formula; symmetry; case; method; remark; result
Y3BiO6; R-3; In substituting for Y, 1 in 12; vdW-DF2; doubtful: it includes the strain energy of another functional's geometry; substitution energy 6.09 eV
MnLi₂Br₅; Cm, monoclinic; Co incorporated on the Mn sublattice, site fraction 1/4; HSE06 hybrid DFT; -; substitution energy 1.39 eV
ordered GaTe₀.₅Se₀.₅; P-6m2, hexagonal; neutral Se vacancy, 32-atom simulation cell; rev-vdW-DF2; doubtful: the cell, or its vacuum, may be too small for this result; "average outward relaxation of the first-neighbor shell around the defect 0.424 angstrom; largest displacement of a host atom 0.821 angstrom"
NiMnCa₃O₆; R-3c, rhombohedral; -; PBEsol+DMFT; not the ground state; "largest lasting magnetic moment of any d shell in the paramagnetic regime 2.927 μ_B; max. instantaneous d moment 3.123 μ_B"